Computed values

Task: estimate the HSE06 ΔSCF on r2SCAN+rVV10 geometries result for a C atom (bonded to 3 H and C; one of 3 alike) of intact adsorbed (3-aminopropyl)triethoxysilane on dehydrated amorphous SiO₂ with strained, exposed Si sites and 1.4 free OH/nm² (surface coverage 0.69 nm⁻²) (remark: not checked against measurements; one small patch, and a learned potential made the glass; the surface is metastable, as it has a lower form).
Answer: core-level C 1s binding-energy shift (relative to C bonded to 3 H and C in gaseous APTES) 0.65 eV

Q: What does HSE06 ΔSCF on r2SCAN geometries give for the Al–P complex (Al_Si–P_C) in 4H-SiC (4H polytype, charge 0, on the C site with 4 Si at 1.89 Å and the Si site with 4 C at 1.88 to 1.89 Å, atom: C with 3 Si at 1.85 Å and 1 Al at 1.94 Å, 1.9 Å from the defect) (remark: such values missed their lab check)?
A: The carbon 1s core-electron binding energy minus its value at the same site in the defect-free lattice is -0.68 eV and the ΔEB(C 1s) relative to the perfect-crystal C site average is -0.70 eV.

Task: estimate the r2SCAN ΔSCF on r2SCAN+rVV10 geometries result for a C atom (in CH3; bonded to 3 H, and to Ta of the surface) of reacted CH3F (split into CH3 (on Ta) and F (on Ta)) on clean, distorted cubic TaN(100) surface (surface coverage 0.65 nm⁻²) (remark: not checked against measurements; the thin slab distorts; the surface is metastable, as it has a lower form; the slab is probably too thin, so it may be 0.4 eV off; other products may be lower).
Answer: ΔBE(C 1s) vs. C bonded to 3 H and F in CH₃F(g) (adsorbate-free surface work function added) -7.16 eV, initial-state part of the C 1s shift (relative to C bonded to 3 H and F in gaseous CH3F, after adding the adsorbate-free surface's work function) -3.63 eV and final-state (screening) part of the C 1s shift (relative to C bonded to 3 H and F in gaseous CH3F, after adding the adsorbate-free surface's work function) -3.53 eV

Q: What does r2SCAN ΔSCF on r2SCAN+rVV10 geometries give for a C atom (bonded to 3 H and F) of intact adsorbed CH3F on amorphous HfO2 with 6.7 OH per nm² (coverage 0.84 per nm²) (remark: not checked against measurements; one small patch, and a learned potential made the glass; less sure, as electrons probably drifted into a level that the hole pulls down)?
A: The shift in C 1s binding energy from that of C bonded to 3 H and F in CH₃F vapor is -1.13 eV and the final-state part of the C 1s binding-energy shift vs. C bonded to 3 H and F in gas-phase CH₃F is -1.66 eV.

Q: What does RPBE ΔSCF on r2SCAN+rVV10 geometries give for a C atom (in C4H10N; bonded to 3 H and C, and to Ti of the surface) of reacted Ta(NtBu)(NEt2)3 (split into C12H29N3Ta (on Si and Ti) and C4H10N (on Si and Ti)) on bare, unpassivated (001) surface of the C54 polymorph of TiSi₂ (surface coverage 0.64 nm⁻²) (remark: not checked against measurements; the thin slab distorts; the surface is metastable, as it has a lower form; other products may be lower)?
A: The core-level C 1s binding-energy shift (relative to C bonded to 3 H and C in gaseous Ta(NtBu)(NEt2)3, a mean over 6 such atoms, after adding the adsorbate-free surface's work function) is -1.07 eV.

Task: estimate the PBEsol ΔSCF on r2SCAN+rVV10 geometries result for a C atom (bonded to 2 H and 2 C; one of 2 alike) of intact adsorbed BuSH on bare Ge(100) in the p(2×2) buckled-dimer reconstruction (surface coverage 0.78 nm⁻²) (remark: not checked against measurements).
Answer: core-level C 1s binding-energy shift (relative to C bonded to 2 H and 2 C in gaseous BuSH, the lower in binding energy of 2 such) -0.77 eV

Task: estimate the PBEsol ΔSCF on r2SCAN+rVV10 geometries result for a C atom (in CH3; bonded to 3 H, and to Ga of the surface) of reacted AlMe3 (split into C2H6Al (on Ga and O) and CH3 (on Ga)) on pristine β-Ga₂O₃(010) (surface coverage 0.73 nm⁻²) (remark: not checked against measurements; the surface is metastable, as it has a lower form; other products may be lower).
Answer: C 1s core-level shift (CLS) referenced to C coordinated by 3 H and Al in the free AlMe3 molecule -0.18 eV

Task: estimate the r2SCAN ΔSCF on r2SCAN+rVV10 geometries result for a C atom (in C12H33N4Zr; bonded to 3 H and N; C-N 1.45 Å) of reacted Zr(NEtMe)4 (turned into C12H33N4Zr (with H from the slab, on O)) on β-Si₃N₄ (0001) facet functionalized with OH at 6.0/nm² and NH at 6.0/nm² (surface coverage 0.67 nm⁻²) (remark: not checked against measurements; the surface is metastable, as it has a lower form; other products may be lower).
Answer: C 1s core-level binding-energy shift relative to C bonded to 3 H and N in gaseous Zr(NEtMe)4, averaged over 4 such atoms -0.25 eV, initial-state part of the C 1s shift (relative to C bonded to 3 H and N in gaseous Zr(NEtMe)4, a mean over 4 such atoms) 0.44 eV and final-state (screening) part of the C 1s shift (relative to C bonded to 3 H and N in gaseous Zr(NEtMe)4, a mean over 4 such atoms) -0.69 eV

Q: What does r2SCAN ΔSCF on r2SCAN+rVV10 geometries give for a C atom (in a molecule with no bond to the surface; bonded to 2 H, C and Al; one of 3 alike) of intact adsorbed AlEt3 on Ru(0001) with 1 ML of H in fcc sites (surface coverage 0.99 nm⁻²) (remark: not checked against measurements)?
A: The core-level C 1s binding-energy shift (relative to C bonded to 2 H, C and Al in gaseous AlEt3, after adding the adsorbate-free surface's work function) is -1.57 eV, the initial-state part of the C 1s shift (relative to C bonded to 2 H, C and Al in gaseous AlEt3, after adding the adsorbate-free surface's work function) is 0.00 eV and the final-state (screening) part of the C 1s shift (relative to C bonded to 2 H, C and Al in gaseous AlEt3, after adding the adsorbate-free surface's work function) is -1.57 eV.